- H interstitial in amorphous In-Ga-O (In:Ga = 1:5), realization no. 2 of the 180-atom cell: HSE06 (relaxed in HSE06) + transition-state theory with r2SCAN prefactors (remark: a learned potential made the glass; the activation energy is too high, to judge by measurements) common logarithm of the defect's diffusion coefficient in cm² s⁻¹, charge state +1, 100 °C -19.1, common logarithm of the defect's diffusion coefficient in cm² s⁻¹, charge state +1, 200 °C -15.4, common logarithm of the defect's diffusion coefficient in cm² s⁻¹, charge state +1, 300 °C -13.0, common logarithm of the defect's diffusion coefficient in cm² s⁻¹, charge state +1, 400 °C -11.3